Task: estimate the r2SCAN on r2SCAN+rVV10 geometries result for a surface Ir atom (bonded to H and 9 Ir; 1.2 Å below the adsorbate-free surface's top heavy atom) beside reacted SiH4 (split into SiH2 (on Ir and O) and 2 × H (on Ir)) on 0.25 ML O(fcc)/Ir(111)-(2×2) (coverage 0.98 per nm²) (remark: other products may be lower).
Answer: ground-state Bader charge of Ir -0.02 e and Bader charge of Ir with the core hole (hole charge included) -0.18 e